First-principles data

crystal, space group, system, theory, remark, result
Fe₉AlSi₆, #38, dopants close together, HSE06, doubtful: it includes the strain energy of another functional's geometry, pairwise interaction energy ΔE_int (positive = repulsive) 0.236 eV
BiAuCs₂, #63, "neutral bismuth-on-gold antisite, 32-atom cell, chemical potentials of the pure elements", PBEsol, -, defect formation energy 0.60 eV